Computed values

SevenNet-0+D3(BJ) (machine-learned potential) gives a neutral S-on-Se antisite (site 3 of 3) in Zr2Hf2S5Se3 in Pm, no. 6 (24-atom supercell, referenced to the pure elements) a formation enthalpy of -0.5 eV.

PET-MAD-S 1.6+D3(BJ) (machine-learned potential) gives the neutral Se vacancy (site 2 of 4) in LaKGeSe4 in P2_1, no. 4 (28-atom supercell, referenced to the pure elements) a formation enthalpy of 1.6 eV.

HSE06@PBE gives the neutral O vacancy (site 4 of 4) in ordered Ge0.5Si0.5O2 in Pc, no. 7 (24 atoms per supercell) a computed largest gap near EF of 5.942 eV and a computed electronic gap between occupied and empty levels of 5.942 eV.

r2SCAN predicts that Cd2MgTe3(010) surface in Cc, no. 9 (13.7 Å thick) has a surface energy per unit area of 0.3 J m⁻².

rev-vdW-DF2 gives a neutral Pd interstitial in Pd5ZnP in P4/mmm (28-atom cell, from the pure elements) (remark: doubtful: it includes the strain energy of another functional's geometry) a formation enthalpy of 2.1 eV.

r2SCAN gives WMoSr2O6 in C2/m, no. 12 a computed electronic band gap of 0.0 eV.

PBEsol+SOC predicts that Nb replacing Ge in MgGeP2 in I-42d, no. 122 (1 of 8 replaced) has a net spin magnetic moment per cell of 0.997 μB, a maximum local spin moment of 0.517 μB and a max. abs. orbital moment on a single atom of 0.020 μB.

PET-OMat-S (machine-learned potential) predicts that the neutral Cu vacancy in Al3CuTi2 in R-3m, no. 166 (48-atom supercell, referenced to the pure elements) has a formation enthalpy of 1.6 eV.

PET-OMat-S (machine-learned potential) gives Co replacing Rh in Rh2Au2Sr3Ge4 in C2/m, no. 12 (1 of 6 replaced) a substitutional energy of 1.1 eV.

PBEsol predicts that Hg replacing Cd in Cd4Pt2Ba in P4_2/mnm, no. 136 (1 of 16 replaced) has a substitutional energy of 0.1 eV.

HSE06 gives α″-Fe8N(101) surface (4.1 Å thick) a DOS within ~0.2 eV of EF of 0.350 states/eV per atom, a DOS spin polarization near EF of -61.58 % and a maximum local spin moment of 3.175 μB.

SCAN predicts that the (110) surface of RbBaHgBi in F-43m (11.9 Å film) has a valence band maximum below the vacuum level of 2.8 eV.